Crystal & Space group & Case & Method & Lattice parameter along the a axis [Å] & b lattice parameter [Å] & Unit cell dimension c [Å] & Calculated density [g/cc] & Mean NN distance [Å] & Shortest Si nearest-neighbour distance [Å] \\
\hline
Ni$_2$LaCaSi$_4$ & Amm2, no. 38 & under biaxial strain of +2% in the (100) plane & r2SCAN & 3.961 & 4.241 & 17.02 & 4.748 & 2.527 & 2.296 \\